Simulation summary

At the r²SCAN level, brittle cleavage along a (001) sheet of Ni solutes occupying Mo lattice sites in MoSi₂ [I4/mmm] (C11b structure, 2.44 Ni per nm² or 1 per 4 primitive cells of the plane, neutral cell, cut between atomic planes 1.33 Å apart, with Si outermost on both sides, with Ni on the relaxed surface after cleaving) shows a vacuum work function (of the face with Ni) of 4.82 eV.

According to r2SCAN+rVV10, a surface Al atom (bonded to 3 N, and to C of the adsorbate; 0.1 Å above the adsorbate-free surface's top heavy atom) beside intact adsorbed AlEt3 on bare, unpassivated (101̄0) AlN (coverage 1.08 per nm²) (remark: partly dissociated, with a bond stretched by over 18%; at best metastable, as a reacted form is lower) has a smallest bond length d(Al–N) of 1.87 angstrom, a longest Al–N bond length of 1.90 angstrom and an Al–C bond length to the adsorbate of 2.08 angstrom.

At the r²SCAN level, cation–anion codoped Pca2₁ HfO₂ (Gd on 12.5% of cation sites, F on 6.25% of anion sites) (stress-free, one quasi-random Hf28Gd4O60F4 cell, single domain, axis 1 the long one and 3 along the polarization as counted from fluorite) (remark: not checked against measurements) shows a piezoelectric tensor component e33 of -1.09 C m⁻², a piezoelectric tensor component e31 of -1.31 C m⁻², a piezoelectric tensor component e32 of -1.15 C m⁻², a piezoelectric tensor component e15 of -0.19 C m⁻² and a piezoelectric tensor component e24 of 0.63 C m⁻².

According to PBEsol at r2SCAN's lattice, the Sc-H pair (Sc_Hf–Hᵢ) in HfO₂ [Pca2₁] (charge 0, C1 symmetry) has a bond length r(H–O) in the defect centre of 0.988 angstrom and a H...O separation between the hydrogen of the defect and the closest acceptor it points towards of 2.014 angstrom.

According to transition-state theory on HSE06-D3(BJ)//r2SCAN+rVV10 with a ωB97M-V cluster correction, the reaction SnH3* + H* → SnH2* + H2(g) (elimination from an adsorbed fragment; the group's H leaves with the other site's H) at two bonded surface atoms (Si-SnH3 and Si-H) on otherwise saturated H/Si(110) surface (1.25 nm² cell) (remark: not checked against measurements) has a decimal log of the per-second rate constant for surmounting the reaction barrier at 400 °C of -3.0, a decimal log of the per-second rate constant for surmounting the reaction barrier at 600 °C of 0.8, a decimal log of the per-second rate constant for surmounting the reaction barrier at 800 °C of 3.1 and a decimal log of the per-second rate constant for surmounting the reaction barrier at 1000 °C of 4.8.

At the r²SCAN level, amorphous W50Si20N30 (remark: not checked against measurements; a learned potential made the glass; so fast a quench may leave fewer than a real film has) shows a mean number of N neighbors of a Si atom (within 2.2 Å) of 0.6.

According to r2SCAN+rVV10, the band of the C-C stretch of CH3 bonded to C (mixed with the N-C stretch of CH2 bonded to C and N; Si-N stretch of NH bonded to Hf and Si; the lower in wavenumber of 2 such; 2 modes per cell) at the reacting site after the step N-H* + Hf(NEtMe)4 → N-Hf(NEtMe)3* + HNEtMe on β-Si₃N₄(0001) with NH₂ and NH coverages of 6.0 and 6.0 nm⁻² (1.5 nm² cell) (remark: such values missed their lab check in r2SCAN+rVV10; the product may have lower forms) has a lower end of the band's harmonic frequency range of 879 cm-1 and a harmonic vibrational frequency of the band's highest mode of 901 cm-1.

At the ωB97X-D3(BJ) level, the transition state of the gas-phase protolysis In(CH3)3 + HN(CH3)2 → In(N(CH3)2)(CH3)2 + CH4 (singlet path) shows a d(In–C) of the breaking bond of 2.48 angstrom, a Mayer bond order for the In-C bond being cleaved of 0.48, a d(H–N) of the breaking bond of 1.34 angstrom, a Mayer bond order for the H-N bond being cleaved of 0.36, a r(In–N) for the bond being formed of 2.19 angstrom and a forming-bond In-N Mayer BO of 0.45.